Calculated properties

r²SCAN gives SrIrZnGa<sub>2</sub> (space group P4/mmm, #123) an average Bader volume of Sr of 21.2 Å^3, an average Bader volume of Ir of 25.7 Å^3, an average Bader volume of Zn of 20.0 Å^3 and an average Bader volume of Ga of 21.9 Å^3.